DFT results

Calculations on Cs2Zn2Cl3Br3 (P-6m2) (+1.2% biaxial strain in the (10-10) plane) with PBEsol+D3(BJ) yield a volume per atom of 28 Å3/atom. Calculations on the zirconium cobalt hydride ZrCoH2 (Cmmm, #65) with DFT (PBE) (remark: doubtful: it includes the strain energy of another functional's geometry) yield a formation energy per atom of -0.3 eV atom⁻¹. Calculations on a 2D slab of nickel oxide NiO (biaxial strain ε_∥ = +1%) with PW91 yield a net magnetization of 0.6 μ_B/atom. Calculations on ordered Y3Sc0.5Al0.5N4 (C2/m, #12) with DFT-LDA (remark: doubtful: the gap is so narrow that the bands may be crossed or inverted) yield a calculated E_g of 0.0 eV. Calculations on Ge7Si (P3m1) (+1% biaxial strain in the (0001) plane) with PET-MAD-S 1.6 (machine-learned potential) yield an energy difference ΔE with respect to the unstrained lattice of 2.050 meV atom⁻¹ and a ⟨σ_∥⟩ (tension positive) of 1.432 GPa. Calculations on the tantalum vanadium nitride Ta3V3N4 (P4mm, #99) with DFT (PBE) yield a calculated E_g of 0.0 eV. Calculations on the indium oxide In2O3 (R-3, #148) with HSE06@PBE yield a calculated E_g of 2.6 eV. Experiment gives In2O3 (bixbyite, Ia-3) a band gap of 2.9 eV. Calculations on the Mn-Ni compound MnNi3 (P4/mmm, #123) (under uniaxial strain of -1.6% in the [001] direction) with MEAM (force field) yield an energy difference ΔE with respect to the unstrained lattice of 1.142 meV atom⁻¹ and an axial stress under uniaxial loading (tensile positive) of -1.987 GPa. Calculations on the Na-Pd compound NaPd3 (I4/mmm, #139) (under biaxial strain of +3% in the (001) plane) with DFT (PBE) yield a DOS near E_F (about ±0.2 eV) of 1.281 states/eV per atom and a mean Fermi speed of 1.826 10⁵ m/s. With DFT (r2SCAN), we obtain for rock-salt NaI (under uniaxial strain of -3% in the [111] direction) a hole effective mass (harmonic mean over directions) of 0.810 m0, an energy difference ΔE with respect to the unstrained lattice of 2.130 meV atom⁻¹ and an axial stress under uniaxial loading (tensile positive) of -0.614 GPa. Calculations on normal spinel SnMg2O4 with DFT-LDA yield a volume per atom of 11 Å3/atom. Calculations on tetragonal GeS2 (I-42d, #122) (under biaxial strain of -0.5% in the (110) plane) with PET-OMAD-S (machine-learned potential) yield an energy difference ΔE with respect to the unstrained lattice of 0.161 meV atom⁻¹ and a ⟨σ_∥⟩ (tension positive) of -0.226 GPa. With DFT (PBE), we obtain for the lead germanide PbGe3 (P-6m2, #187) (lattice fixed to that of SnGe3) a DOS near E_F (about ±0.2 eV) of 0.140 states/eV per atom. Calculations on tetragonal BiOI with r²SCAN+D3(BJ) yield a calculated lowest direct band-gap energy E_dir of 2.185 eV. Measurements on it find a smallest direct gap of 1.94 eV (298 K, optical absorption). Calculations on the hafnium platinum selenide HfPtSe4 (P2/m, #10) with PBE+D3(BJ) yield a volume per atom of 22 Å3/atom. With DFT (PBE), we obtain for LuBiAl2O6 (P4/mmm) (at 2.5 GPa) a ΔV/V of -1.226 %. With PET-MAD-S 1.6 (machine-learned potential), we obtain for Ca2Y2CP2 (P-6m2) a formation energy per atom of -0.8 eV atom⁻¹. Calculations on a 2D slab of ordered W0.5Mo0.5SSe (uniaxial Δa/a_0 = +3.2%, with a the shortest lattice vector) with rev-vdW-DF2 (remark: without LO-TO splitting) yield a highest phonon wavenumber at q = 0 (without LO–TO splitting) of 397 cm^-1. With PBE+U, we obtain for the rubidium strontium chromium oxide RbSrCrO3 (Cmce, #64) a largest local magnetic moment (spin contribution) of 2.810 μ_B. With hybrid DFT (HSE06), we obtain for ordered Hf0.5Ti0.5S2 (P2/m, #10) ([010]–[001] shear strain: +2.25%) a calculated E_g of 0.8 eV. With PET-OMat-S (machine-learned potential), we obtain for CuPt-ordered In0.5Ga0.5As (R3m, #160) a volume per atom of 27 Å3/atom. Calculations on T′-phase CuLa2O4 ([100]–[001] shear strain: +1.5%) with optB88-vdW (remark: doubtful) yield a DOS near E_F (about ±0.2 eV) of 0.166 states/eV per atom. Calculations on the Co-Ni-Al compound CoNiAl2 (P4/mmm, #123) (under biaxial strain of -3.6% in the (110) plane) with DFT (PBE) yield a lattice constant a of 4.124 Å, a c of 2.784 Å, a theoretical density of 6.047 g cm⁻³, an average nearest-neighbor distance of 2.488 Å, a shortest Co–neighbor distance in the first coordination shell of 2.488 Å and a maximum first-shell bond length around cobalt of 2.488 Å. Calculations on a 2D slab of HgGeI4 with DFT (PBE) yield an IP of 6.2 eV.